Simulation summary

Na2CrPN4 (No. 82) by HSE06 -> calculated minimum direct band gap 1.67 eV
CdZn4Te5 (P3m1) by HSE06 -> calculated minimum direct band gap 1.86 eV, calculated SOC-corrected band gap 1.55 eV, calculated spin-orbit-corrected direct band-gap energy 1.55 eV